Relaxed structures from a DFT study of these cases:
- an O vacancy with added H near the interface of HfO2/SiO2 on Si(001) (model 2)
- an O vacancy near the interface of HfO2/SiO2 on Si(001) (model 2)

They can include metastable forms and reference structures, such as a clean host or a free molecule. Learned potentials proposed many of the starting structures, and made any amorphous part.

A periodic cell (H4Hf33O129Si122, charge +1, net moment 1 μB), relaxed in HSE06:
288
Lattice="10.8885 0 0 0 10.8885 0 -0.2638 -0.329 39.0348" pbc="T T T"
O 7.994 8.027 0.263
O 2.78 8.13 0.327
O 2.719 2.632 0.415
Si 1.695 6.95 0.627
Si 9.061 9.221 0.586
Si 7.413 1.676 0.663
Si 6.867 6.926 0.696
Si 1.623 1.479 0.754
Si 9.023 3.492 0.758
Si 3.798 3.77 0.836
Si 3.889 9.248 0.775
Si 10.821 8.078 1.789
Si 5.521 2.571 1.902
Si 8.069 5.29 1.947
Si 10.821 2.589 2
Si 2.665 5.372 2.117
Si 5.411 8.087 2.122
Si 2.717 10.786 2.08
Si 8.144 10.814 2.087
Si 9.506 6.689 3.236
Si 4.143 1.258 3.347
Si 1.265 9.4 3.301
Si 9.57 1.207 3.428
Si 1.257 3.998 3.381
Si 6.745 3.972 3.363
Si 4.069 6.689 3.445
Si 6.749 9.486 3.432
Si 2.719 2.633 4.682
Si 8.152 2.615 4.713
Si 10.812 5.374 4.729
Si 2.652 8.075 4.713
Si 8.166 8.057 4.677
Si 5.418 5.31 4.775
Si 0.005 10.738 4.776
Si 5.402 10.812 4.81
Si 1.381 1.252 6.063
Si 6.796 1.283 6.106
Si 4.043 3.972 6.111
Si 9.485 3.989 6.089
Si 1.315 6.713 6.082
Si 6.801 6.704 6.064
Si 4.015 9.423 6.098
Si 9.5 9.398 6.099
Si 0.003 2.618 7.418
Si 5.412 8.051 7.429
Si 5.438 2.635 7.476
Si 2.685 5.357 7.451
Si 8.136 5.355 7.461
Si -0.025 8.059 7.475
Si 2.692 10.794 7.478
Si 8.142 10.786 7.453
Si 4.079 1.258 8.804
Si 9.518 1.272 8.786
Si 1.341 3.985 8.799
Si 6.794 4.007 8.841
Si 4.057 6.706 8.82
Si 9.499 6.702 8.821
Si 1.323 9.433 8.835
Si 6.774 9.409 8.789
Si 2.737 2.642 10.149
Si 8.212 2.663 10.181
Si -0.037 5.327 10.166
Si 5.419 5.355 10.208
Si 2.7 8.076 10.194
Si 8.134 8.068 10.179
Si -0.07 10.782 10.184
Si 5.432 10.776 10.152
Si 1.321 1.3 11.437
Si 6.837 1.255 11.443
Si 1.3 6.691 11.508
Si 4.076 9.447 11.542
Si 4.092 3.962 11.568
Si 9.55 4.016 11.621
Si 6.801 6.709 11.56
Si 9.451 9.429 11.579
Si 2.645 -0.035 12.795
Si 8.1 -0.036 12.928
Si 0.103 2.638 12.925
Si 5.549 2.569 12.859
Si 2.667 5.343 12.86
Si -0.082 8.014 12.901
Si 5.47 8.103 12.91
Si 8.141 5.37 12.989
Si 4.04 1.298 14.127
Si 4.07 6.688 14.148
Si 1.312 9.446 14.112
Si 9.575 1.299 14.218
Si 6.857 3.903 14.336
Si 6.711 9.537 14.344
Si 1.455 3.976 14.375
Si 9.463 6.732 14.418
Si 5.046 4.964 15.37
Si 2.786 8.186 15.396
Si 3.484 3.173 15.465
Si 10.705 10.59 15.499
Si 10.708 5.102 15.649
Si 4.88 10.532 15.573
Si 8.534 2.801 15.694
Si 8.341 8.493 15.684
O 3.863 9.297 15.949
O 9.567 9.521 16.021
O 9.601 3.97 16.157
O 1.901 7.437 16.541
H 0.473 0.286 16.698
H 5.315 5.322 16.79
O 5.069 0.415 16.988
O 8.089 1.93 16.991
O 3.862 2.759 17.024
O 7.572 8.29 17.12
Si 0.979 6.322 17.298
Si 4.656 1.677 17.929
O 10.693 7.11 18.103
O 1.986 5.479 18.292
Si 7.597 1.397 18.454
O 7.534 10.644 18.459
O 6.089 2.028 18.622
Si 7.495 9.03 18.571
O 3.759 7.281 18.843
O 3.552 1.425 19.102
O 3.982 9.848 19.213
O 6.168 8.465 19.342
O 8.765 8.467 19.42
Si 2.941 6.027 19.495
Si 10.226 7.737 19.518
O 8.628 1.908 19.573
Si 4.577 8.419 19.66
Si 3.561 0.203 20.135
O 4.089 5.069 20.095
O 0.493 8.619 20.144
O 10.417 3.69 20.526
O 9.858 6.475 20.521
O 6.692 5.651 20.721
O 1.894 6.382 20.717
Si 9.617 2.291 20.825
O 2.157 10.667 20.862
O 10.696 1.05 21.009
Si 5.29 4.988 21.191
O 4.045 8.217 21.188
O 4.565 0.517 21.336
O 5.431 3.435 21.589
Hf 1.895 8.337 21.573
Hf 8.165 6.564 21.655
Hf 0.196 5.132 21.773
O 6.917 10.338 21.794
Si 0.992 0.415 21.89
O 8.726 2.341 22.184
O 8.996 8.563 22.319
Si 5.534 0.019 22.496
O 6.706 7.777 22.558
O 0.657 9.856 22.601
O 4.957 5.612 22.71
Si 7.547 9.18 22.732
O 9.122 5.307 22.757
O 1.639 1.421 22.931
O 0.501 7.188 22.878
O -0.037 3.59 23.003
O 1.99 4.893 23.066
O 2.819 7.984 23.372
O 5.883 1.282 23.48
Hf 5.335 3.44 23.532
O 5.051 9.705 23.464
Hf 4.828 7.61 23.585
Hf 9.081 3.283 23.894
Hf 10.413 8.707 23.959
Hf 1.571 3.071 24.079
O 7.123 3.865 24.206
O 7.694 9.777 24.224
O 3.638 2.756 24.3
Hf 1.916 6.423 24.405
O 8.945 7.638 24.903
O 8.244 1.814 25.248
O -0.16 2.353 25.181
O 3.741 6.511 25.171
O 6.077 7.452 25.224
Hf 6.658 0.428 25.285
O 0.553 5.145 25.285
O -0.023 10.153 25.352
O 0.651 7.737 25.542
O 5.181 4.381 25.817
O 9.019 4.442 25.864
O 2.005 3.328 26.093
Hf 9.925 6.278 26.092
O 5.784 1.983 26.163
Hf 9.797 0.779 26.271
Hf 7.498 8.547 26.29
Hf 3.887 2.778 26.406
Hf 7.115 3.611 26.363
O 5.648 10.053 26.409
O 8.194 10.472 26.55
Hf 5.136 6.298 26.743
Hf 0.195 3.661 26.994
Hf 1.147 9.345 27.081
O 3.053 8.838 27.188
O 3.336 1.019 27.279
O 8.967 7.564 27.408
O 6.796 5.229 27.505
O 9.732 2.269 27.659
O 0.083 0.013 27.834
O 10.661 5.494 27.822
O 6.294 7.785 27.752
Hf 4.45 10.161 28.118
O 3.805 6.243 28.25
O 7.233 2.81 28.278
O 3.851 3.555 28.305
O 0.74 7.962 28.436
O 1.107 2.703 28.503
O 6.447 10.154 29.036
Hf 2.911 1.943 29.181
O 2.332 10.005 29.239
Hf 9.902 7.113 29.253
Hf 2.705 7.763 29.283
O 4.6 0.861 29.438
Hf 10.528 1.351 29.424
Hf 7.151 4.503 29.495
O 8.617 0.769 29.646
Hf 6.604 1.286 29.557
O 4.477 8.623 29.59
O 8.854 5.449 29.728
Hf 6.432 8.17 29.774
Hf 4.13 4.839 29.997
O 5.935 6.064 29.955
O 8.564 8.453 30.022
O 5.635 3.227 30.244
O 1.522 1.26 30.483
O 2.726 6.089 30.541
O 2.883 3.326 30.799
O 10.506 10.503 30.805
O 10.498 2.849 31
O -0.171 6.425 30.966
O 1.773 8.238 31.102
Hf 1.642 10.205 31.197
Hf 8.526 10.326 31.244
O 7.836 3.809 31.344
O 6.993 1.12 31.497
Hf 9.689 4.71 31.544
O 6.801 9.148 31.648
Hf 1.375 2.742 32.002
O 4.961 4.796 32.127
O 3.375 10.376 32.094
Hf 1.527 6.531 32.248
Hf 6.127 2.904 32.296
O 0.774 4.585 32.479
O 5.314 7.48 32.682
O 4.647 1.665 32.829
O 1.155 0.792 32.931
Si 6.184 8.772 33.115
Si 4.718 6.037 33.177
O 8.852 10.368 33.226
Si 4.206 0.186 33.27
O 9.022 5.356 33.278
O 3.145 6.215 33.375
O 0.569 7.602 33.608
O 5.369 10.032 33.717
O 6.529 3.333 34.18
O 7.394 8.468 34.166
Si 1.711 0.973 34.441
O 1.618 2.662 34.418
O 5.583 5.769 34.508
O 3.197 0.399 34.568
Si 8.547 9.559 34.593
Si 9.25 5.153 34.847
O 10.211 3.839 35.043
Si 0.024 7.659 35.102
Si 6.391 4.556 35.197
O 9.908 8.926 35.229
O 10.02 6.382 35.531
Si 0.823 3.598 35.553
O 0.81 0.437 35.665
O 7.877 4.979 35.671
O 1.647 4.934 35.814
O 7.927 10.422 35.848
O 1.316 7.57 36.129
O 5.515 4.3 36.538
Si 1.943 6.214 36.766
O 0.761 2.701 36.9
Si 0.28 1.16 37.018
O 3.562 6.227 36.975
O 9.571 1.095 37.135
Si 8.387 0.005 37.31
Si 4.717 5.241 37.564
O 7.175 0.713 38.161
O 1.186 5.949 38.201
O 9.016 9.676 38.212
O 0.907 0.508 38.359
H 9.14 3.556 38.414
O 5.786 6.122 38.414
O 3.994 4.183 38.531
H 4.252 9.507 38.6

A periodic cell (H5Hf33O129Si122, charge +1), relaxed in r2SCAN:
289
Lattice="10.8885 0 0 0 10.8885 0 -0.2638 -0.329 39.0348" pbc="T T T"
O 7.965 8.018 0.204
O 2.761 8.103 0.253
O 2.677 2.611 0.356
Si 7.373 1.659 0.628
Si 1.673 6.924 0.579
Si 9.039 9.207 0.556
Si 1.583 1.46 0.735
Si 8.988 3.475 0.716
Si 6.848 6.913 0.671
Si 3.86 9.228 0.735
Si 3.76 3.746 0.797
Si 10.798 8.056 1.729
Si 5.482 2.559 1.852
Si 8.041 5.274 1.907
Si 10.785 2.574 1.962
Si 2.686 10.766 2.039
Si 8.113 10.797 2.041
Si 2.636 5.351 2.067
Si 5.383 8.072 2.08
Si 9.479 6.679 3.199
Si 4.108 1.246 3.314
Si 1.222 3.987 3.347
Si 6.709 3.957 3.325
Si 1.234 9.378 3.262
Si 9.532 1.192 3.394
Si 4.037 6.673 3.405
Si 6.715 9.477 3.4
Si 2.682 2.622 4.638
Si 8.133 8.049 4.631
Si 8.114 2.6 4.669
Si 5.383 5.298 4.732
Si 10.78 5.362 4.687
Si 2.621 8.056 4.667
Si -0.028 10.722 4.73
Si 5.366 10.8 4.769
Si 1.345 1.24 6.027
Si 9.446 3.977 6.049
Si 1.283 6.701 6.048
Si 6.767 6.694 6.026
Si 6.758 1.272 6.074
Si 4.006 3.961 6.076
Si 3.978 9.41 6.061
Si 9.464 9.388 6.065
Si -0.038 2.608 7.373
Si 5.399 2.625 7.436
Si 2.649 5.349 7.414
Si 8.099 5.342 7.416
Si 5.376 8.043 7.386
Si 10.83 8.047 7.432
Si 2.656 10.782 7.435
Si 8.104 10.776 7.414
Si 4.039 1.249 8.771
Si 9.479 1.264 8.754
Si 1.298 3.976 8.762
Si 6.752 4.002 8.806
Si 4.02 6.704 8.788
Si 9.461 6.691 8.781
Si 1.287 9.423 8.8
Si 6.733 9.402 8.758
Si 2.69 2.634 10.105
Si 8.162 2.652 10.142
Si 10.81 5.321 10.128
Si 8.1 8.056 10.134
Si 5.388 10.767 10.118
Si 10.782 10.771 10.139
Si 5.38 5.352 10.169
Si 2.667 8.077 10.165
Si 6.787 1.247 11.419
Si 1.29 1.277 11.403
Si 4.045 3.959 11.521
Si 1.26 6.687 11.475
Si 6.758 6.715 11.529
Si 4.041 9.447 11.531
Si 9.413 9.418 11.536
Si 9.503 4.009 11.584
Si 2.613 -0.032 12.786
Si 5.481 2.565 12.813
Si 2.637 5.348 12.82
Si 8.057 -0.061 12.881
Si 0.042 2.605 12.869
Si 10.781 8.028 12.865
Si 5.441 8.107 12.898
Si 8.079 5.353 12.955
Si 3.996 1.315 14.136
Si 4.034 6.692 14.134
Si 1.272 9.455 14.112
Si 9.517 1.267 14.179
Si 1.445 3.92 14.303
Si 6.765 3.894 14.302
Si 6.673 9.56 14.346
Si 9.359 6.81 14.369
Si 10.511 4.991 15.28
Si 4.995 4.982 15.383
Si 2.798 8.235 15.364
Si 3.453 3.178 15.498
Si 10.666 10.604 15.493
Si 8.414 2.744 15.62
Si 4.87 10.582 15.589
Si 8.28 8.546 15.72
O 9.499 3.954 16.016
O 3.856 9.336 15.961
O 9.542 9.531 16.061
H 0.522 5.422 16.637
O 1.965 7.5 16.587
H 0.437 0.329 16.678
H 5.287 5.333 16.802
O 5.05 0.444 17.028
O 8.053 1.953 16.991
O 3.822 2.775 17.066
O 7.536 8.336 17.169
Si 1.154 6.505 17.518
Si 4.645 1.709 17.973
O 10.747 7.171 18.168
O 2.096 5.586 18.446
Si 7.595 1.459 18.479
O 7.532 10.708 18.496
Si 7.533 9.094 18.617
O 6.081 2.08 18.659
O 3.82 7.399 19.022
O 3.564 1.481 19.18
O 8.862 8.593 19.399
O 4.105 9.933 19.356
O 6.266 8.503 19.464
O 8.648 1.998 19.572
Si 10.268 7.817 19.6
Si 3.037 6.13 19.674
Si 4.688 8.51 19.835
Si 3.592 0.281 20.239
O 4.168 5.132 20.202
O 0.577 8.665 20.195
O 10.452 3.781 20.559
O 9.887 6.536 20.568
Si 9.64 2.378 20.834
O 6.764 5.735 20.788
O 2.18 -0.172 20.934
O 1.972 6.479 20.864
O 10.716 1.126 21.015
Si 5.376 5.076 21.293
O 4.188 8.326 21.38
O 4.549 0.61 21.48
O 5.499 3.523 21.681
Hf 1.91 8.447 21.712
O 6.958 10.404 21.689
Hf 0.24 5.198 21.849
Hf 8.228 6.624 21.765
Si 0.991 0.495 21.935
O 8.746 2.43 22.191
O 9.09 8.572 22.205
Si 5.676 0.155 22.503
Si 7.702 9.311 22.645
O 6.806 7.915 22.65
O 0.634 9.947 22.656
O 5.035 5.749 22.782
O 9.21 5.38 22.866
O 1.657 1.502 22.959
O 0.009 3.63 23.036
O 0.547 7.309 22.953
O 2.028 4.985 23.125
O 6.086 1.431 23.428
O 2.896 8.149 23.505
Hf 5.403 3.435 23.623
Hf 4.904 7.68 23.64
O 5.38 9.927 23.672
Hf 9.126 3.304 23.937
O 8.163 10.04 24.015
Hf 1.625 3.146 24.127
Hf 10.341 8.836 24.053
O 3.672 2.727 24.308
O 7.192 3.95 24.257
Hf 1.938 6.528 24.473
O 8.924 7.696 24.98
Hf 6.703 0.334 25.211
O -0.12 2.385 25.216
O 3.796 6.513 25.178
O 8.268 1.823 25.259
O 0.614 5.189 25.326
O 6.131 7.463 25.292
O 0.076 10.232 25.412
O 0.638 7.799 25.606
O 5.201 4.308 25.849
O 9.08 4.447 25.919
O 5.825 1.9 26.092
O 2.057 3.338 26.139
Hf 9.95 6.305 26.123
Hf 9.806 0.802 26.286
Hf 3.908 2.649 26.428
Hf 7.16 3.556 26.387
O 5.722 9.981 26.434
Hf 7.46 8.505 26.484
O 8.222 10.424 26.512
Hf 5.148 6.219 26.756
Hf 0.228 3.68 27.027
O 3.312 0.855 27.19
Hf 1.22 9.425 27.167
O 3.094 8.689 27.274
O 6.836 5.191 27.518
O 8.935 7.499 27.49
O 9.722 2.301 27.679
O 0.044 0.023 27.884
O -0.158 5.528 27.856
O 6.21 7.717 27.863
Hf 4.511 10.033 28.135
O 3.802 6.072 28.234
O 7.219 2.746 28.284
O 3.856 3.347 28.331
O 1.116 2.654 28.509
O 0.74 8.023 28.488
O 6.455 10.032 29.086
Hf 2.832 1.69 29.153
Hf 2.717 7.584 29.238
O 2.344 10.183 29.169
Hf 9.91 7.096 29.299
O 4.632 0.787 29.372
Hf 10.476 1.345 29.446
Hf 7.16 4.446 29.515
O 8.599 0.689 29.606
Hf 6.603 1.223 29.56
O 8.873 5.396 29.726
O 4.409 8.536 29.663
Hf 6.361 8.046 29.928
Hf 4.099 4.633 29.999
O 5.899 5.95 29.984
O 8.503 8.347 30.094
O 5.662 3.127 30.262
O 1.424 1.206 30.514
O 2.688 5.93 30.502
O 2.896 3.14 30.811
O 10.481 10.394 30.786
O 10.46 2.815 31.029
O -0.171 6.415 30.998
O 1.846 8.178 31.037
Hf 1.613 10.147 31.18
Hf 8.503 10.261 31.238
O 7.841 3.777 31.366
O 7.028 1.065 31.496
Hf 9.69 4.688 31.562
O 6.746 9.18 31.675
Hf 1.354 2.676 32.022
O 3.363 10.378 32.042
O 4.926 4.667 32.135
Hf 1.55 6.497 32.236
Hf 6.152 2.823 32.322
O 0.8 4.552 32.47
O 5.422 7.355 32.536
O 1.104 0.695 32.919
O 4.728 1.553 32.905
Si 4.751 5.961 33.129
Si 6.176 8.687 33.123
O 8.844 10.318 33.209
Si 4.182 0.093 33.286
O 9.009 5.37 33.268
O 3.192 6.239 33.334
O 0.589 7.603 33.566
O 5.257 9.851 33.759
O 6.584 3.311 34.179
O 7.4 8.402 34.156
Si 1.659 0.894 34.429
O 1.592 2.595 34.374
O 5.616 5.747 34.467
O 3.143 0.311 34.554
Si 8.545 9.516 34.585
Si 9.257 5.142 34.837
O 10.206 3.811 34.991
Si 0.049 7.644 35.072
Si 6.415 4.539 35.192
O 9.916 8.898 35.21
Si 0.818 3.565 35.515
O 10.057 6.358 35.504
O 0.754 0.389 35.655
O 1.653 4.902 35.749
O 7.892 4.985 35.677
O 7.904 10.386 35.817
O 1.347 7.55 36.081
O 5.514 4.271 36.508
Si 1.952 6.179 36.723
O 0.75 2.672 36.862
O 3.57 6.2 36.911
Si 0.234 1.139 37.004
O 9.521 1.101 37.091
Si 8.353 -0.01 37.286
Si 4.705 5.211 37.538
O 7.128 0.693 38.116
O 1.18 5.907 38.145
O 9.003 9.667 38.175
O 0.851 0.479 38.341
H 9.109 3.54 38.37
O 5.771 6.093 38.384
O 3.948 4.152 38.474
H 4.229 9.498 38.567

A periodic cell (H5Hf33O129Si122, charge +1), relaxed in r2SCAN:
289
Lattice="10.8885 0 0 0 10.8885 0 -0.2638 -0.329 39.0348" pbc="T T T"
O 7.956 8.047 0.198
O 2.751 8.132 0.245
O 2.664 2.637 0.352
Si 7.365 1.685 0.615
Si 1.668 6.948 0.568
Si 9.032 9.233 0.551
Si 1.572 1.486 0.733
Si 8.978 3.503 0.703
Si 6.84 6.94 0.661
Si 3.849 9.258 0.724
Si 3.749 3.771 0.793
Si 10.79 8.082 1.718
Si 5.473 2.585 1.843
Si 8.033 5.303 1.896
Si 10.773 2.607 1.954
Si 2.678 10.795 2.033
Si 8.104 10.826 2.033
Si 2.627 5.38 2.062
Si 5.374 8.103 2.067
Si 9.468 6.71 3.189
Si 4.097 1.277 3.306
Si 1.208 4.021 3.341
Si 6.698 3.988 3.312
Si 1.221 9.409 3.25
Si 9.52 1.225 3.385
Si 4.027 6.706 3.394
Si 6.702 9.509 3.389
Si 2.669 2.655 4.63
Si 8.121 8.082 4.62
Si 8.101 2.634 4.658
Si 5.373 5.331 4.72
Si 10.767 5.398 4.681
Si 2.61 8.09 4.652
Si 10.849 10.755 4.718
Si 5.354 10.832 4.761
Si 1.33 1.275 6.016
Si 9.43 4.012 6.039
Si 1.272 6.744 6.036
Si 6.753 6.728 6.014
Si 3.961 9.443 6.049
Si 6.745 1.309 6.063
Si 3.993 3.998 6.064
Si 9.451 9.424 6.053
Si 10.834 2.644 7.36
Si 5.386 2.662 7.424
Si 2.635 5.389 7.399
Si 8.084 5.378 7.406
Si 5.36 8.078 7.372
Si 10.821 8.092 7.422
Si 2.641 10.817 7.425
Si 8.092 10.815 7.401
Si 9.462 1.305 8.744
Si 1.282 4.018 8.742
Si 6.716 9.441 8.737
Si 4.024 1.284 8.755
Si 6.737 4.038 8.798
Si 4.004 6.742 8.778
Si 9.454 6.729 8.76
Si 1.271 9.472 8.801
Si 5.377 -0.081 10.102
Si 10.765 -0.058 10.144
Si 2.674 2.678 10.079
Si 8.146 2.689 10.137
Si 10.796 5.358 10.114
Si 8.093 8.098 10.098
Si 5.361 5.385 10.16
Si 2.651 8.116 10.157
Si 6.768 1.287 11.415
Si 1.271 1.36 11.404
Si 4.021 3.985 11.509
Si 1.242 6.722 11.463
Si 6.758 6.759 11.488
Si 4.025 9.496 11.512
Si 9.383 9.464 11.515
Si 9.487 4.053 11.577
Si 2.597 0.036 12.757
Si 5.454 2.596 12.813
Si 2.62 5.377 12.808
Si 10.75 8.072 12.829
Si 5.454 8.153 12.849
Si 8.036 -0.02 12.88
Si 0.026 2.687 12.907
Si 8.052 5.387 12.934
Si 1.244 9.513 14.04
Si 3.975 1.344 14.15
Si 4.069 6.715 14.051
Si 9.504 1.307 14.18
Si 6.743 3.933 14.293
Si 9.322 6.872 14.342
Si 6.642 9.59 14.339
Si 1.467 4.004 14.379
Si 10.455 5.047 15.206
Si 2.761 8.223 15.204
Si 4.984 5.032 15.38
Si 3.47 3.205 15.537
Si 10.657 10.627 15.473
Si 8.39 2.783 15.613
Si 4.812 10.563 15.584
Si 8.246 8.589 15.721
O 3.777 9.318 15.915
O 9.481 4.009 15.973
O 9.523 9.562 16.033
O 1.821 7.29 16.194
H 0.44 0.331 16.662
H 5.288 5.421 16.786
O 5.019 0.403 17.03
O 8.044 2.023 16.999
O 3.843 2.771 17.09
O 7.517 8.374 17.173
Si 1.553 7.214 17.784
Si 4.642 1.672 17.983
O -0.043 7.212 18.12
O 2.233 5.828 18.365
H 2.155 8.412 18.357
O 7.578 -0.147 18.461
Si 7.606 1.487 18.481
Si 7.597 9.135 18.624
O 6.075 2.057 18.661
O 3.564 1.392 19.174
O 4.184 7.236 19.167
O 8.95 8.639 19.337
O 4.137 9.833 19.414
O 8.657 2.019 19.575
Si 10.301 7.789 19.561
O 6.408 8.573 19.582
Si 3.152 6.086 19.688
Si 4.835 8.475 19.954
O 4.123 4.936 20.24
Si 3.616 0.211 20.256
O 0.556 8.623 20.274
O 9.875 6.503 20.505
O 10.49 3.745 20.576
O 6.722 5.733 20.75
Si 9.668 2.349 20.838
O 2.079 6.499 20.863
O 10.733 1.085 20.989
O 2.198 10.664 20.954
Si 5.383 4.997 21.281
O 4.566 0.582 21.49
O 4.282 8.332 21.484
O 5.601 3.463 21.693
Hf 8.218 6.608 21.709
Hf 1.93 8.424 21.731
O 6.975 10.395 21.724
Hf 0.24 5.188 21.848
Si 0.997 0.464 21.933
O 8.784 2.381 22.2
O 9.089 8.541 22.2
Si 5.687 0.141 22.531
O 6.813 7.88 22.659
Si 7.707 9.278 22.663
O 0.638 9.932 22.68
O 9.189 5.368 22.814
O 5.039 5.673 22.779
O 1.65 1.5 22.938
O 0.554 7.275 22.95
O 0 3.653 23.068
O 2.031 4.966 23.12
O 6.085 1.418 23.458
O 2.899 8.127 23.533
Hf 5.411 3.443 23.633
Hf 4.907 7.642 23.634
O 5.402 9.911 23.703
Hf 9.123 3.268 23.945
O 8.179 9.992 24.039
Hf 1.627 3.127 24.128
Hf 10.339 8.804 24.052
O 3.679 2.717 24.31
O 7.202 3.926 24.279
Hf 1.946 6.497 24.479
O 8.932 7.655 24.987
Hf 6.7 0.306 25.228
O -0.12 2.351 25.211
O 3.808 6.466 25.174
O 8.271 1.792 25.267
O 0.634 5.16 25.345
O 6.135 7.434 25.296
O 0.074 10.196 25.421
O 0.643 7.769 25.608
O 5.213 4.279 25.865
O 9.095 4.419 25.925
O 5.835 1.866 26.131
O 2.056 3.291 26.142
Hf 9.963 6.279 26.134
Hf 9.809 0.771 26.289
Hf 3.914 2.625 26.43
Hf 7.171 3.525 26.405
O 5.724 9.95 26.45
Hf 7.471 8.475 26.481
O 8.223 10.398 26.528
Hf 5.158 6.195 26.761
Hf 0.229 3.651 27.029
O 3.317 0.833 27.201
Hf 1.22 9.396 27.167
O 3.096 8.669 27.276
O 6.845 5.166 27.527
O 8.946 7.476 27.495
O 9.723 2.273 27.679
O 0.051 -0.002 27.889
O -0.157 5.497 27.869
O 6.227 7.69 27.868
Hf 4.511 10.016 28.143
O 3.808 6.055 28.239
O 7.232 2.729 28.306
O 3.856 3.331 28.333
O 1.114 2.633 28.517
O 0.744 7.996 28.491
O 6.457 10.015 29.097
Hf 2.835 1.677 29.157
Hf 2.721 7.569 29.243
O 2.347 10.15 29.18
Hf 9.915 7.074 29.305
O 4.63 0.768 29.385
Hf 10.48 1.323 29.449
Hf 7.161 4.429 29.528
O 8.6 0.672 29.617
Hf 6.601 1.205 29.571
O 8.873 5.38 29.739
O 4.415 8.516 29.665
Hf 6.368 8.03 29.927
Hf 4.101 4.619 30.001
O 5.899 5.934 29.992
O 8.51 8.33 30.098
O 5.66 3.112 30.271
O 1.428 1.187 30.518
O 2.69 5.914 30.509
O 2.896 3.126 30.813
O 10.484 10.375 30.792
O 10.463 2.798 31.031
O -0.167 6.394 31.003
O 1.848 8.159 31.043
Hf 1.616 10.127 31.184
Hf 8.507 10.241 31.239
O 7.842 3.76 31.38
O 7.023 1.049 31.506
Hf 9.692 4.67 31.569
O 6.751 9.158 31.681
Hf 1.357 2.661 32.023
O 4.926 4.654 32.144
O 3.362 10.36 32.053
Hf 1.551 6.48 32.241
Hf 6.149 2.809 32.331
O 0.8 4.535 32.479
O 5.415 7.345 32.552
O 1.105 0.687 32.926
O 4.72 1.543 32.913
Si 4.748 5.947 33.137
Si 6.175 8.675 33.129
O 8.844 10.31 33.211
Si 4.181 0.081 33.294
O 9.008 5.364 33.272
O 3.188 6.221 33.347
O 0.58 7.594 33.562
O 5.261 9.844 33.765
O 6.58 3.295 34.191
O 7.398 8.395 34.166
Si 1.662 0.888 34.434
O 1.599 2.589 34.38
O 5.616 5.733 34.475
O 3.142 0.297 34.564
Si 8.541 9.512 34.586
Si 9.257 5.137 34.839
O 10.21 3.808 34.992
Si 0.043 7.641 35.068
Si 6.417 4.527 35.199
O 9.912 8.895 35.215
Si 0.824 3.565 35.512
O 10.056 6.354 35.509
O 0.752 0.39 35.662
O 1.656 4.904 35.747
O 7.895 4.973 35.682
O 7.902 10.393 35.813
O 1.345 7.555 36.074
O 5.518 4.271 36.521
Si 1.952 6.186 36.713
O 0.753 2.679 36.864
O 3.571 6.213 36.899
Si 0.228 1.149 37.003
O 9.514 1.121 37.084
Si 8.347 0.01 37.276
Si 4.705 5.227 37.531
O 7.121 0.714 38.107
O 1.183 5.921 38.139
O 8.999 9.694 38.173
O 0.835 0.494 38.347
H 9.1 3.567 38.358
O 5.766 6.117 38.375
O 3.939 4.182 38.477
H 4.216 9.53 38.556
